Calculated properties

PBEsol predicts that ZrHfSiGeO8 (I-4) has a θD from the mean sound velocity of 581.6 K.

Stillinger-Weber (force field) gives HgCd5S3Se3 (Pm) a θD from the mean sound velocity of 266.6 K.